r2SCAN + SOC run on Hg2CdTe3 [Cc] (remark: The undoped crystal's own electrons and holes change the coefficient by 10 μV/K or more up to 10¹⁹ per cm³ at 300 K, up to 10¹⁹ at 600 K and up to 10²⁰ at 900 K, and the second set's often at heavier doping and lower temperature too. Those values, of which some even have their sign reversed, hang on the gap, and on giving electrons and holes the same relaxation time. r2SCAN can close a real gap. HSE06 gives these bands a gap of 0.18 eV) finished: intrinsic electron or hole concentration at 300 K = 7.2e+17 per cm³, intrinsic electron or hole concentration at 600 K = 2.8e+18 per cm³, intrinsic electron or hole concentration at 900 K = 6.7e+18 per cm³
DFT (r2SCAN) run on Ca3Ta2O8 [I41/a], T = 300 K finished: a-axis phonon thermal conductivity κph = 1.9 W/m·K, lattice thermal conductivity along the b axis = 1.9 W/m·K, κ_lat (c axis) = 2.1 W/m·K
DFT (r2SCAN) run on SrGa4O7 [C2/c] finished: average Sr vibrational frequency ωav = 135 cm⁻¹, average Ga vibrational frequency ωav = 253 cm⁻¹, average O vibrational frequency ωav = 461 cm⁻¹
DFT (r2SCAN) run on CaTe2O5 [Pbcn] finished: rms displacement u_rms of O along [100] at T = 298 K = 0.135 Å, root mean square displacement (RMSD) of O along the crystallographic b axis at 298 K = 0.123 Å, O c-axis RMS displacement at 298 K = 0.149 Å
r2SCAN+rVV10 run on RbErZnTe3 [Cmcm], T = 300 K finished: size of cubic forces relative to harmonic forces in per cent for classical thermal motion = 22, four-phonon scattering as a percentage of all scattering of heat-carrying phonons = 12, tunnelling contribution as a percentage of thermal conductivity = 7
r2SCAN+rVV10 run on Ba3Al2As4 [Pnma], T = 300 K finished: frequency below which phonons contribute 50% of κL in 100 nm grains = 35 cm⁻¹, frequency below which phonons contribute 90% of κL in 100 nm grains = 131 cm⁻¹
DFT (r2SCAN) run on RbKTl2O2 [Cm] finished: rms displacement u_rms of Rb along [100] at T = 298 K = 0.144 Å, root mean square displacement (RMSD) of Rb along the crystallographic b axis at 298 K = 0.134 Å, Rb c-axis RMS displacement at 298 K = 0.138 Å, rms displacement u_rms of K along [100] at T = 298 K = 0.154 Å, root mean square displacement (RMSD) of K along the crystallographic b axis at 298 K = 0.143 Å, K c-axis RMS displacement at 298 K = 0.146 Å
DFT (r2SCAN) run on 6H-BaRuO3 [P63/mmc] finished: % change in a per 1% change in cell volume = 0.33, % change in c per 1% change in cell volume = 0.34